First-principles data

Q: What does PET-OMat-S (machine-learned potential) give for a (010)-oriented surface of LaNi2Zn5 in #71 (7.2 Å thick film)?
A: The specific surface energy is 1.04 J/m².

Q: What does HSE06 give for a neutral bismuth-on-tellurium antisite (Bi_Te) (site 2 of 2) in Ag5BiTe6 in #12 (calculated in a cell of 36 atoms) (remark: doubtful: the cells may differ in a second way, such as a distortion that only some of them made, so their differences needn't come from the stated change)?
A: The DOS within ~0.4 eV of EF is 0.415 states/eV per atom.

Q: What does HSE06 give for Br substituting for Se in AgAlGeSe4 in I-4 (1 in 20)?
A: The calculated max. energy gap near EF is 0.969 eV, the calculated highest occupied to lowest unoccupied eigenvalue gap is 0.969 eV, the total spin moment ms of the cell is 1 μB and the largest local spin magnetic moment μ_spin is 0.236 μB.
Measurements on undoped AgAlGeSe4 (phase not stated) find an optical gap of 2.02 eV (298 K).

Q: What does PBEsol give for silicon at the germanium position (Si_Ge) (5-fold site) in AlCa2Ge3Zn4 in #115 (1 in every 12 substituted)?
A: The DOS within ~0.4 eV of EF is 0.199 states/eV per atom.

Q: What does HISS give for a (11-20)-oriented surface of AgC2Li in #187 (5.6 Å thick film)?
A: The calculated band gap is 3.30 eV.

Task: estimate the r2SCAN result for ordered Hf0.25Zr1.75N2O in #44 (remark: doubtful).
Answer: electron band mass 0.37 m_e

Q: What does PBEsol give for hafnium at the niobium position (Hf_Nb) in IrNb2Rh in #123 (1 in every 16 substituted)?
A: The DOS within ~0.4 eV of EF is 0.801 states/eV per atom.

Task: estimate the r2SCAN+D3(BJ) result for BiSb5Se6Te3 in #8.
Answer: average interlayer distance d 9.865 Å

Q: What does HSE06 give for AlCuPt in #164?
A: The calculated band gap is 0.00 eV.

Q: What does PBEsol give for tantalum at the zirconium position (Ta_Zr) (site 3 of 3) in ordered Hf0.25Zr0.75S1.5Se0.5 in #10 (1 in every 6 substituted) (remark: doubtful: it includes the strain energy of another functional's geometry)?
A: The substitution energy is 1.71 eV.

Q: What does PBEsol+DMFT give for the neutral tantalum vacancy (V_Ta) (site 1 of 2) in C6CrTa3Ti2 in #12 (calculated in a cell of 24 atoms)?
A: The largest persistent d-electron local moment in the paramagnet is 0.694 μB and the maximum short-time (τ = 0) d-shell moment is 2.014 μB.

Task: estimate the HSE06 result for hafnium at the titanium position (Hf_Ti) in C5NbTa2Ti2 in #166 (1 in every 8 substituted) (remark: doubtful: it includes the strain energy of another functional's geometry).
Answer: substitution energy 0.16 eV

Task: estimate the HSE06 result for a (101)-oriented surface of Pd4RhZn5 in #123 (5.9 Å thick film) (remark: doubtful: it includes the strain energy of another functional's geometry).
Answer: specific surface energy 1.71 J/m²

Q: What does r2SCAN give for CrTa4 in #87?
A: The DOS within ~0.2 eV of EF is 1.024 states/eV per atom.

Q: What does HSE06 give for the neutral tellurium vacancy (V_Te) (site 3 of 5) in ordered PbSn4Se2.5Te2.5 in #1 (calculated in a cell of 40 atoms)?
A: The calculated max. energy gap near EF is 0.374 eV and the calculated highest occupied to lowest unoccupied eigenvalue gap is 0.374 eV.

Q: What does PET-OMat-S (machine-learned potential) give for a (110)-oriented surface of Fe2ScV in #123 (6.2 Å thick film)?
A: The specific surface energy is 1.93 J/m².

Task: estimate the rev-vdW-DF2 result for ordered PdSe0.25S1.75 in #156.
Answer: calculated band gap 0.00 eV

Q: What does HSE06 give for Se substituting for C (6-fold site) in Al6C3N2 in R-3m (1 in 12) (remark: doubtful)?
A: The total spin moment ms of the cell is 0.000 μB.

Task: estimate the PBEsol result for a (11-20)-oriented surface of NiO6SrTe in #149 (5.0 Å thick film).
Answer: magnetization M 0.22 μB per atom

Q: What does PBEsol give for Co5Ge2RuSi in #38?
A: The formation energy is -0.20 eV per atom.

Task: estimate the HSE06 result for Zn substituting for Ag in AgBC4N4 in P-43m (25% Zn).
Answer: calculated max. energy gap near EF 5.247 eV, calculated highest occupied to lowest unoccupied eigenvalue gap 0.105 eV, total spin moment ms of the cell 1 μB and largest local spin magnetic moment μ_spin 0.053 μB

Task: estimate the PBEsol result for a (110)-oriented surface of AgGaSr2 in #123 (10.8 Å thick film) (remark: doubtful).
Answer: DOS within ~0.2 eV of EF 0.635 states/eV per atom

Q: What does r2SCAN give for the (100) surface of MgAg2GeTe4 in I-42m (6.3 Å film)?
A: The specific surface energy is 0.20 J/m².

Q: What does rMS-RPBEl give for Mg2IrZn2 in C2/c (remark: doubtful: it includes the strain energy of another functional's geometry)?
A: The formation energy is -0.23 eV per atom.

Q: What does r2SCAN+D3(BJ)-ATM+SOC give for Ir5Ti6W in #65?
A: The cell volume per atom is 14.8 A^3/atom.

Q: What does RS-DDH give for tin at the gallium position (Sn_Ga) (site 2 of 2) in BGa3P4 in #115 (1 in every 12 substituted) (remark: doubtful)?
A: The calculated max. energy gap near EF is 1.072 eV, the total spin moment ms of the cell is 0.000 μB and the largest local spin magnetic moment μ_spin is 0.000 μB.

Q: What does LDA give for Ge2IrMg4Pd in #187?
A: The DOS within ~0.4 eV of EF is 0.193 states/eV per atom.

Q: What does HISS give for the (101) surface of Mg5LaAg4 in P4/mmm (9.7 Å film)?
A: The calculated band gap is 0.00 eV.

Q: What does TM give for Ca2MgRh2 in #127?
A: The DOS within ~0.2 eV of EF is 0.376 states/eV per atom.

Q: What does r2SCAN give for a (100)-oriented surface of ordered In0.8Ga0.2As in #82 (19.0 Å thick film)?
A: The CBM depth below vacuum is 3.82 eV.

Task: estimate the BEEF-vdW result for iridium at the lead position (Ir_Pb) in pyrite-type lead(IV) oxide (1 in every 8 substituted) (remark: doubtful: the moment doesn't fit the electron count, so bands are partly filled on this k-mesh).
Answer: total spin moment ms of the cell 1.469 μB and largest local spin magnetic moment μ_spin 0.842 μB

Q: What does PET-MAD-S 1.6 (machine-learned potential) give for Tl2GeF6 (thallium hexafluorogermanate) in #225?
A: The K0 is 22 GPa.